DFT results

When the adsorbed Ta(CH₃)(NH)Cl species on the N-terminated (10-11) facet of ε-phase TaN is calculated with rev-vdW-DF2 (remark: some starts fell apart, so it may be short-lived), the max. C-H bond length (adsorbate) is 1.16 angstrom, the Ta–Cl bond distance in the adsorbate is 2.32 angstrom, the Ta–N bond distance in the adsorbate is 2.03 angstrom and the N–H bond distance in the adsorbate is 1.03 angstrom.